First-principles data

| crystal | system | method | remark | result |
|---|---|---|---|---|
| H abstraction from adsorbed SiH3OC(CF3)(CHC(CF3)(O)), giving SiH2OC(CF3)(CHC(CF3)(O))* + H*, on Ir(111) | - | rev-vdW-DF2 | this method missed its lab check; the path may rise further; it probably has a faster way to split; only an estimate, as no saddle converged | barrier height from the adsorbed reactant to the transition state 0.12 eV; E_a,app (from the gas-phase reactant) -0.09 eV |
| reaction 3 MoO2Br2(g) + 4 H2(g) → Mo(s) + 2 MoOBr3(g) + 4 H2O(g) | - | optB88-vdW//rev-vdW-DF2 | this method missed its lab check, putting depositions too far uphill | electronic reaction energy ΔE_r 0.86 eV; Δ_rG at 200 °C, p_i = 1 bar for every gas 1.70 eV; Δ_rG at 300 °C, p_i = 1 bar for every gas 1.72 eV; Δ_rG at 400 °C, p_i = 1 bar for every gas 1.75 eV |
| Al(Me-amd)(CH3)2 adsorbed on Ru(10-15) | Me-amd: N,N'-dimethylacetamidinate | rev-vdW-DF2 | some starts fell apart, so it may be short-lived | ΔZPVE on adsorption 0 eV; net QTAIM charge on the adsorbate 0.26 e; adsorbate-induced work function change, one adsorbate per 1.35 nm² -1.28 eV; highest harmonic vibrational frequency of the adsorbate 3059 cm-1 |
| low-density a-InGaZnO4 model with ρ = 5.53 g·cm⁻³ | Ga atom (neighbours O at 1.83, 1.83, 1.84 and 1.85 Å; nearest metal In at 3.04 Å; 4.77 Å from the defect) at an O vacancy (charge +1; the missing O was bonded to 1 Ga and 2 Zn; nearest metals Ga at 1.6 Å, Zn at 1.9 Å, Ga at 3.0 Å, Zn at 3.2 Å and Ga at 3.7 Å) | HSE06 on r2SCAN geometries | not checked against measurements; a learned potential made the glass; this method's Ga and In couplings were 30 to 70% too small in two measured radicals; the isotropic part lacks core polarization; this form is never the stable one in HSE06 | isotropic ⁶⁹Ga hyperfine interaction A_iso 22.7 MHz; principal ⁶⁹Ga hyperfine coupling constant of smallest magnitude 21.0 MHz; ⁶⁹Ga HFC tensor principal value of intermediate magnitude 21.2 MHz; principal value of A(⁶⁹Ga) with the largest magnitude 25.9 MHz |
| pyridine adsorbed on bare monoclinic WO3(001) | coverage 0.92 × 10¹⁴ cm⁻², molecular state | r2SCAN+rVV10 | - | net atoms-in-molecules (Bader) charge on the adsorbate 0.14 e; adsorption-induced vacuum level shift -1.30 eV |
| the gas-phase dissociation SnF2I⁻ → SnFI⁻ + F | - | ωB97M-V//ωB97X-D3(BJ) | not checked against measurements | ΔE of dissociation at 0 K 5.43 eV |
| interstitially incorporated K in amorphous Si4O5N2 | Fermi energy at midgap | r2SCAN+rVV10 on r2SCAN geometries | not checked against measurements; a learned potential made the glass | minimum-energy charge state q 1 e |
| NH3 on the pristine TiO2-terminated (001) surface of tetragonal SrTiO3 | coverage 0.83 × 10¹⁴ cm⁻², molecular state | RPBE-D3//r2SCAN+rVV10 | the real surface's reconstruction is left out | binding energy to the surface (negative if bound) -1.05 eV |
| α-cristobalite SiO2(101) with 4.9 single Si-OH groups per nm² | reaction O-Ru(EtCp)* + H2O → O-Ru(OH)* + EtCpH (co-reactant's ligand exchange; following O-H* + Ru(EtCp)(dmpd) → O-Ru(EtCp)* + Hdmpd; the grafted Ru is bonded to one O and one OH of the surface; dmpd = 2,4-dimethylpentadienyl), 1.63 nm² simulation cell | RPBE//r2SCAN+rVV10 | not checked against measurements | binding energy before reaction (negative if bound) -0.46 eV; overall reaction energy, from separated reactants to separated products 2.44 eV; energy of reaction from isolated reactants to isolated products, at the best site identified 2.53 eV; reaction energy from separated reactants to adsorbed products, before desorption 0.22 eV; energy required to desorb the gaseous product 2.22 eV |
| a-Al2O3 (7.2 OH/nm²) | reaction O-H* + MoO2Cl2 → O-MoO2Cl* + HCl at a full inhibitor layer of phenol (bound by phenol + OH* → C6H5O* + H2O; 3.6 per nm²), surface cell area 1.11 nm², p = 10 Pa | transition-state theory on optB88-vdW//r2SCAN+rVV10 | not checked against measurements; an unconfirmed saddle; one patch of a glass that a learned potential made; the separated products may be too high; the slab has a lower form; with estimated vibrations | log10 of the site-normalized net reaction rate in s⁻¹ at 250 °C, with competing channels neglected -3.7; log10 of the site-normalized net reaction rate in s⁻¹ at 400 °C, with competing channels neglected -3.1; log10 of the site-normalized net reaction rate in s⁻¹ at 550 °C, with competing channels neglected -2.7 |
| isolated slab with 8 metal-atom layers built from bulk P42/nmc HfO2 in the (112) orientation | planes indexed using lattice constants 3.6, 3.6, 5.2 Å, after adsorption of 3 H2O on each face of the 36 Å² cell | r2SCAN+rVV10 | this method missed its lab check; it may have no barrier to the lower form; only metastable | surface energy (mean of both faces, relative to the crystal and free H2O at 0 K) -0.13 J m-2; adsorption energy per H2O relative to the bare film (negative if favorable) -1.679 eV |
| the gas-phase dissociative electron attachment e⁻ + SbH2(NH2) → SbH(NH2)⁻ + H | - | CCSD(T)//ωB97X-D3(BJ) | not checked against measurements | thermochemical threshold E_th(0 K) 1.62 eV |